| formula | space group | theory | remark | result |
|---|---|---|---|---|
| C5H5BrCuN3O2 | P21/c | r2SCAN with spin–orbit coupling | - | spin splitting of the valence band 0.00 meV; spin-splitting coefficient α_VB 0.00 eV Å; conduction-band spin splitting Δ_c 0.00 meV; conduction-band spin-splitting coefficient α 0.00 eV Å |
| CaPd3Cu2 | P6/mmm | r2SCAN | - | modulus of rigidity 52.9 GPa; modulus of elasticity 139 GPa; Poisson ratio (ν) 0.31; ρ 8.01 g/cm^3; bulk modulus of elasticity 120 GPa; universal anisotropy 0.06 |
| U₃SrRb₄S₁₂ | Im3̄m | r2SCAN+rVV10 | - | electron effective mass m_n* (density of states) 7.9 m₀; effective density of states for electrons at T = 300 K 5.5e+20 cm⁻³; gap to the next-higher conduction band 0.00 eV; hole effective mass m_p* 0.65 m₀; valence band DOS mass 3.3 m₀; hole effective density of states (Nv) at 300 K 1.5e+20 cm⁻³ |
| LaY14Sc | P4/mmm | r2SCAN | - | volume per atom 33.3 Å^3/atom |
| Ca3Cu2O5 | Immm | r2SCAN | - | electron band mass 4.00 m₀ |
| AgNd₃SiS₇ | P6₃ | r2SCAN | 4f levels left out | bandgap pressure coefficient α_P -20.6 meV/GPa; theoretical derivative of the band gap with respect to ln V 1.47 eV; theoretical dE_g^dir/d ln V 0.75 eV; bulk modulus of elasticity 71.3 GPa |
| Ag₂PTeSe₄ | P1 | r2SCAN+rVV10 | - | unscreened Drude plasma frequency ħω_p 1.94 eV; smallest principal Drude plasma energy ħω_p 0.39 eV; lowest plasmon energy 16.76 eV; onset of interband transitions 0.51 eV; solar energy absorption of an opaque layer 62 %; visible light transmittance of a 10 nm film 39 % |
| Pd₃Sc₂Sr | P4/mmm | r2SCAN | - | average net Bader charge per Sr atom 1.24 e; average net Bader charge per Sc atom 1.60 e; average net Bader charge per Pd atom -1.48 e |
| Ca2Co2O5 | P2/c | r2SCAN+U | - | average Bader volume of Ca 11.6 Å^3; average Bader volume of Co 8.8 Å^3; average Bader volume of O 13.7 Å^3 |
| La5CoGa | C2/c | r2SCAN | - | number of electrons in occupied 5d states per La atom 2.3; centroid of the occupied La 5d PDOS (E_F = 0) -1.37 eV; number of electrons in occupied 4f states per La atom 0.2; centroid of the occupied La 4f PDOS (E_F = 0) -1.14 eV; number of electrons in occupied 3d states per Co atom 7.9; centroid of the occupied Co 3d PDOS (E_F = 0) -1.90 eV |
| AuNb₄Ta₅ | P4/mmm | r2SCAN | - | C11 278 GPa; C12 152 GPa; C13 155 GPa; C33 261 GPa; C44 41.9 GPa; C66 62.2 GPa |
| YLaSr₂Se₄ | P2/m | r2SCAN+rVV10 | - | heat of formation -2.23 eV per atom |
| Pd₃YAs₂ | P3̄m1 | r2SCAN | - | perceptual lightness L* 68; a* coordinate in CIELAB color space 3; CIELAB yellow-blue coordinate b* 0.00; chroma (C*_ab) 3 |
| (H3O)2SiF6·2H2O | P21/c | r2SCAN+rVV10 | - | incompressibility 18 GPa |
| Cs₃PO₃S | P2₁/m | r2SCAN | - | number of electrons in occupied 3p states per S atom 5.0; DOS-weighted average of E − E_VBM over occupied S 3p states -0.85 eV |
| La8Ir4In | C2/m | r2SCAN | - | plasma energy ħω_p 2.18 eV; √⟨v_F²⟩ 2.62 ×10⁵ m/s; ρλ 29.1 ×10⁻¹⁶ Ω m²; lowest Drude plasma frequency 1.79 eV; ω_p,max 2.64 eV; resistivity–mean free path product along the best axis 20.9 ×10⁻¹⁶ Ω m² |
| VICl | C2/m | r2SCAN+U+rVV10 | - | magnetic moment 0.00 μB per atom |
| NbVMoRu | F-43m | r2SCAN | - | incompressibility 246 GPa |
| Al₃AuCo₂Zr₃ | P6̄2m | r2SCAN | metallic, and in good metals electrons carry most of the heat | B/G 1.68; compressional wave velocity 5.84 km/s; v_t 3.37 km/s; Debye-averaged speed of sound 3.74 km/s; Debye temperature θ_D 434 K; minimum lattice thermal conductivity κ_min 1.1 W/(m K) |
| Li3TbDy2Se6 | C2/m | r2SCAN | - | out-of-plane hole effective mass (⊥ ab) 0.35 m₀; effective hole mass parallel to a 1.9 m₀; effective mass of holes in the b direction 1.9 m₀ |
| UPa₂K₂Se₆ | C2/m | r2SCAN+rVV10 | - | magnetisation μ_0M 0.20 T; spin polarization P at the Fermi energy 100 % |
| ThSe3 | P21/m | r2SCAN+rVV10 | - | average net Bader charge per Th atom 2.21 e; average net Bader charge per Se atom -0.74 e |
| Na2BaCeCl8 | P2/m | HSE06 | - | theoretical direct band gap 1.65 eV; theoretical band gap including spin-orbit coupling 1.46 eV |
| Cu₄La₄O₄SeS₃ | P4mm | r2SCAN | - | C11 158 GPa; C12 67.5 GPa; C13 60.2 GPa; C33 111 GPa; C44 37.5 GPa; C66 64.1 GPa |
| Rb2As2Se3S | P1 | HSE06 | - | theoretical direct band gap 2.52 eV; theoretical band gap including spin-orbit coupling 2.20 eV |
| V₃ScO₉ | C2/c | r2SCAN | - | hole mass 16° off the bc-plane normal 5.0 m₀; effective mass of holes in the b direction 14 m₀; effective hole mass along a direction tilted 16° from the c axis 26 m₀ |
| Ba₂As₂Se₅ | P2₁ | r2SCAN+rVV10 | - | bandgap pressure coefficient α_P -66.1 meV/GPa; theoretical derivative of the band gap with respect to ln V 1.96 eV; theoretical dE_g^dir/d ln V 1.63 eV; bulk modulus of elasticity 29.7 GPa |
| SnCsIBr₂ perovskite | P4/mmm | r2SCAN+rVV10 | - | energy offset between the first and second valence bands 2.60 eV |
| LaRh2Al9 | P6/mmm | r2SCAN | - | average net Bader charge per La atom 1.40 e; average net Bader charge per Rh atom -5.25 e; average net Bader charge per Al atom 1.01 e |
| IrRh₂Ti | P4/mmm | r2SCAN | - | ⟨ε_2^inter⟩ (800–2500 nm) 39 |
| Sn₂AgPtSr₂ | Pmc2₁ | r2SCAN | - | number of electrons in occupied 5d states per Pt atom 9.2; centroid of the occupied Pt 5d PDOS (E_F = 0) -2.97 eV; number of electrons in occupied 4d states per Ag atom 9.8; centroid of the occupied Ag 4d PDOS (E_F = 0) -5.08 eV; number of electrons in occupied 5s states per Sn atom 1.6; centroid of the occupied Sn 5s PDOS (E_F = 0) -7.35 eV |
| In₃CuLa₆ | Pnnm | r2SCAN | - | La 5d projected DOS at the Fermi level (states/eV per La atom) 0.58; La 4f projected DOS at the Fermi level (states/eV per La atom) 0.096; Cu 3d projected DOS at the Fermi level (states/eV per Cu atom) 0.040; In 5s projected DOS at the Fermi level (states/eV per In atom) 0.015; In 5p projected DOS at the Fermi level (states/eV per In atom) 0.49 |